Computed values

Calculations on H loss from Ta(CH₃)₃Cl₂* to give Ta(CH₂)(CH₃)₂Cl₂* and H* on the Al-terminated (110) facet of Al₃Ta already carrying 17.9 Ta adatoms per nm² (surface cell area 1.4 nm²) with rev-vdW-DF2 yield a transition-state C–H bond length for the bond being broken of 1.54 Å, a magnitude of the imaginary frequency at the transition state in the rigid-slab approximation of 1031 cm^-1, a Bader charge on the adsorbate in the transition state (net) of -1.94 e and a zero-point energy contribution to the forward activation barrier of -0.14 eV.

Calculations on the reaction Si-CH3 + CH3OH → Si-OCH3 + CH4 of one molecule with one Si-CH3 bond in amorphous SiC:H dielectric whose H atomic fraction is 42% (represented by Si₄₀C₄₄H₆₀) (avg. over 3 typical bond sites) with PBE0-D3(BJ) on r2SCAN+rVV10 geometries (remark: the same calculation in r2SCAN+rVV10 missed its lab check on reaction energies; the glass is a bond-switching model) yield a reaction energy E_rxn (w.r.t. the isolated molecule and bare glass, by-product outgassed, negative if downhill) of -1.16 eV.

Calculations on one impact of a neutral 25 eV Ar atom on (2×1) O overlayer of 0.5 ML coverage on Mo(110), O in threefold hollows (perpendicular impact 0.1 Å from the topmost atom (O), trajectory 0.10 Å from O at +1.1 Å relative to the top and 1.65 Å from Mo at the top, substrate T = 0 K, at the time of greatest force on the projectile) with PBEsol on r2SCAN geometries (remark: not checked against measurements; one trajectory, not a mean) yield an E_pot relative to the resting slab plus the isolated projectile of 10.69 eV.

With DFT-r2SCAN, we obtain for In at the Σ19 (331)[1-10] symmetric tilt grain boundary in fcc Cu (substituting for Cu on the boundary plane, one solute atom per 1.11 nm²) (remark: this method missed its lab check) an impurity segregation energy with respect to the substitutional position in bulk Cu (negative = attractive) of -0.47 eV.

With DD-PBE0 on HSE06 geometries, we obtain for rhodium at the indium position in bixbyite indium sesquioxide [#206] (charge +1, spin 1/2, on the In site with 6 O at a mean 2.18 Å, about Ci symmetry) a summed spin population Σρ(In) of 0.01 electrons, a summed spin population Σρ(O) of 0.23 electrons and a summed spin population Σρ(Rh) of 0.76 electrons.

Calculations on an N atom (bonded to 1 H at 1.03 Å and 3 Si at 1.79 to 1.90 Å; bonded to the added H; 0.5 Å into the amorphous Si4O5N2 from the interface) at a regular Si-Si bond with added 2 H (charge +2; 0.6 Å into the Si from the interface) in a stack of Si₄O₅N₂ on (001) silicon with r2SCAN ΔSCF on HSE06 geometries (remark: atoms' shifts narrowly missed their lab check; one small model of the interface) yield a N 1s core-level shift (CLS) referenced to the same atom in the defect-free cell of 2.88 eV.

Calculations on Ba on Zn's site in wurtzite ZnO [P63mc] (neutral, 1e20 defects/cm³, averaged over directions) with HSE06 (partly with r2SCAN force constants) + T-matrix and Boltzmann transport (remark: the same calculation in r2SCAN missed its lab check; may not be converged in the phonon mesh) yield a phonon thermal conductivity at 300 K with mean free paths limited to 20 nm by boundary scattering of 8.89 W m⁻¹ K⁻¹, a phonon thermal conductivity at 300 K with mean free paths limited to 100 nm by boundary scattering of 14.9 W m⁻¹ K⁻¹ and a phonon thermal conductivity at 300 K with mean free paths limited to 1000 nm by boundary scattering of 20.7 W m⁻¹ K⁻¹.

Calculations on a Ga atom (bonded to 5 O; to 4 O without the defect; 2.60 Å from the defect) at interstitial H (charge +1; as a hydroxyl; nearest metals Ga at 2.3 Å, Ga at 2.6 Å, Ga at 2.7 Å, Ga at 3.1 Å and Ga at 3.3 Å) in amorphous Ga-Zn-O with Ga:Zn = 2:1 with HSE06 on r2SCAN geometries (remark: such values missed their lab check; a learned potential made the glass; includes a lasting rearrangement of the glass) yield a C_Q (e²qQ/h) of ⁷¹Ga of -24.6 MHz.

With r2SCAN+rVV10 with HSE06 band edges, we obtain for Sb on S's site in galena (PbS) [Fm-3m] (remark: this method missed its lab check) a highest stable charge q of 0.00 e and a lowest charge state that is stable of -1 e.

Calculations on the reaction SiH4* → SiH3* + H* on Co/Si-terminated CoSi(100) precovered with 1.3 iPr-amd per nm² (1.56 nm² cell, iPr-amd: N,N'-diisopropylacetamidinate) with optB88-vdW//rev-vdW-DF2 (remark: the same calculation in rev-vdW-DF2 missed its lab check on clean surfaces' barriers; the saddle has no imaginary mode on a rigid slab; the saddle is mainly another motion than the bond's breaking; the clean surface's value is doubtful; the clean surface's cell may differ in width) yield a transition-state energy relative to that on the clean surface, both referenced to the gas phase of -0.12 eV.

Calculations on initially unpassivated RuAl(110) with chlorine adsorbed to an areal density of 12.0 atoms/nm² (1.00 nm² surface cell) with r2SCAN+rVV10 (remark: a rebuilt layer, which a real surface needn't reach; r2SCAN+rVV10's magnetism here may be an artefact) yield a number of back bonds broken in the simulation cell of 24.

Calculations on one P atom on free-standing monolayer 1H-WSe₂ with two Se vacancies, one in each face and as close as they can be (at the TS for diffusion through the layer) with HSE06-D3(BJ) on r2SCAN+rVV10 geometries (remark: bonds of the sheet break open) yield a M_tot (spin) of 1 μB, a magnitude of the largest atomic moment opposing the main one, in its PAW sphere of 0.08 μB, a μ_max (PAW sphere) of 0.53 μB and a computed HOMO–LUMO gap at the Γ point in a periodic sheet of 79 atoms of 0.75 eV.

Calculations on a defect pair of nitrogen at the oxygen position and aluminum at the titanium position in anatase titania (charge +1, spin 1/2, about Cs symmetry, nucleus: O with 1 N at 1.33 Å and 2 Ti at 2.02 to 2.16 Å, 1.33 Å from the atom with the most spin) with DFT-HSE06 yield a local p-channel spin population (PAW-sphere projection) of 0.242 electrons.

Calculations on an O atom (bonded to 1 In, 1 Ga and 1 Zn; to 2 In, 1 Ga and 1 Zn without the defect; 2.78 Å from the defect) at interstitial H (charge -1; as H on metal; nearest metals Zn at 1.6 Å, Ga at 1.8 Å, Ga at 2.6 Å, Ga at 3.2 Å and In at 3.2 Å) in non-crystalline In–Ga–Zn oxide with [In]:[Ga]:[Zn] = 1:2:1 with LAK on r2SCAN geometries (remark: such values missed their lab check; a learned potential made the glass; usually not the lowest form at this charge; includes a lasting rearrangement of the glass) yield a ¹⁷O quadrupole coupling C_Q (eQV_zz/h) of 3.53 MHz.

Calculations on the elementary step SiH₃Cl* → SiH₃* + Cl* on the Si termination of tetragonal WSi₂(112) at 16.9 nm⁻² F precoverage (surface cell area 1.24 nm²) with rev-vdW-DF2 (remark: this method missed its lab check on clean surfaces' barriers; the surface itself rearranges; the layer has a lower arrangement that the search missed; the layer rearranges into a higher form than its reference, and a lower one may exist; may include a further rebuilding of the surface) yield an Ea from the adsorbed reactant of 4.15 eV.

With BEEF-vdW on rev-vdW-DF2 geometries, we obtain for an ordered monolayer of the alcohol C4H10O (R-OH → RO* + H*, R = butyl, H* on a surface anion) on bare tetragonal SrTiO3(001), SrO-ended (remark: not checked against measurements; a small difference, which magnifies errors) a reaction energy ΔEr per molecule inserted into the monolayer (from 3.30 to 4.95 molecules/nm², negative if downhill) of -1.1 eV.

With r2SCAN on HSE06 geometries, we obtain for a defect pair of the oxygen vacancy and calcium at the aluminum position in α-aluminium oxide (charge +2, spin 1/2, about C1 symmetry, nucleus: Al with 6 O at 1.85 to 1.95 Å, 1.94 Å from the atom with the most spin) (remark: the isotropic part lacks core polarization) an isotropic component of the aluminum-27 hyperfine interaction of -15.5 MHz and a ²⁷Al anisotropic hyperfine constant b (A∥ = a + 2b) of 0.79 MHz.

Calculations on interstitial Mg in diamond cubic Si [Fd-3m] (charge +1, spin 1/2, about Td symmetry, nucleus: Si with 4 Si at 2.36 Å, 7.09 Å from the atom with the most spin, mean of 4 alike) with DD-PBE0 on HSE06 geometries (remark: probably depends on the cell's size; sensitive to the k-mesh) yield an atomic spin population (Voronoi partitioning) of 0.002 electrons.

With r2SCAN+rVV10, we obtain for the band of the antisymmetric C-H stretch of CH3 bonded to N (the higher in wavenumber of 2 such; 2 modes per cell) at the reacting site after the step SiMe3(NMe2) → SiMe3* + NMe2* on bare InP(110) surface (cell area 1.5 nm²) (remark: not checked against measurements; the product may have lower forms) an infrared intensity per cell for polarization perpendicular to the surface of 7.7 km/mol.

Calculations on the gas-phase abstraction pathway from W(CH₃)₆ + NH₂ to W(CH₂)(CH₃)₅ + NH₃ with transition-state theory with Eckart tunneling on r2SCAN-D4//ωB97X-D3(BJ) (remark: not checked against measurements) yield a log₁₀ of the second-order rate constant (cm³ molecule⁻¹ s⁻¹) in the infinite-pressure limit at 100 °C of -12.9, a log₁₀ of the second-order rate constant (cm³ molecule⁻¹ s⁻¹) in the infinite-pressure limit at 200 °C of -12.9, a log₁₀ of the second-order rate constant (cm³ molecule⁻¹ s⁻¹) in the infinite-pressure limit at 300 °C of -12.9 and a log₁₀ of the second-order rate constant (cm³ molecule⁻¹ s⁻¹) in the infinite-pressure limit at 400 °C of -12.9.

Calculations on the protonolysis reaction In(CH₃)₃(g) + H₂O₂(g) → In(CH₃)₂(OOH)(g) + CH₄(g) with CCSD(T)//ωB97X-D3(BJ) (remark: the same calculation in ωB97M-V missed its lab check on activation energies; its basis overbinds saddles with such heavy atoms, so the barrier is probably too low) yield a H(TS) − H(separated reactants) at 298 K on the singlet (S = 0) surface of 24.9 kJ/mol.

Calculations on Sb-on-Si substitution at the tetragonal-MoSi₂(110)/Ti(0001) coincidence interface (one impurity atom per 0.71 nm², near-coincidence match of 4:9 surface cells, in-plane rotation 0.1°, misfit accommodated by straining the titanium 2.8% and 2.5%) with DFT-r2SCAN (remark: this method missed its lab check; an idealized interface, with no sites tried inside the Ti; a lower structure may exist; a lower, rearranged form isn't counted; the conductor would break within itself first) yield a free-surface minus interface segregation energy per solute atom (Rice-Wang, negative = embrittling), with the solute on the Ti fracture surface of -1.93 eV and a change in work of separation per area for cleavage that leaves the solute on titanium of -0.44 J/m^2.

With r2SCAN+rVV10, we obtain for a gain peak (mostly the rock of CH3 bonded to N; the lower in wavenumber of 2 such) in the infrared difference spectrum (after less before, reacting groups only, field normal to the surface, 20 cm-1 line width) of the step Hf(NMe2)4 → Hf(NMe2)3* + NMe2* on bare iridium (111) substrate (cell area 1.0 nm²) (remark: not checked against measurements; the product may have lower forms) a per-cell gain in infrared absorption intensity, given as that of one equally tall line of 2.2 km/mol.

Calculations on an ordered monolayer of the phosphonic acid C6H6F9O3P (R-PO(OH)2 → RPO3H* + ½ H2, R = 1H,1H,2H,2H-perfluorohexyl) on adsorbate-free Al(111) surface (areal density 2.9 nm⁻², 1-molecule supercell) with rev-vdW-DF2 yield a number of tail bonds in the gauche conformation of 0 per cell, a mean count of surface attachment bonds of 2 per molecule and an average distance from the adsorbate's O to the surface Al atoms it is bonded to of 1.93 Å.